{"formula": "TlAlS₂", "sg": "C2/c", "xc": "r2SCAN+rVV10", "vibrational free energy (50 K) [meV/atom]": 37, "vibrational free energy (100 K) [meV/atom]": 31, "vibrational free energy (200 K) [meV/atom]": 7, "vibrational free energy (298 K) [meV/atom]": -25, "vibrational free energy (600 K) [meV/atom]": -167, "vibrational free energy (1000 K) [meV/atom]": -413}
{"formula": "Cs₂PdBi₂", "sg": "Cmcm", "xc": "r2SCAN and r2SCAN+rVV10", "highest polar longitudinal frequency [cm-1]": 194}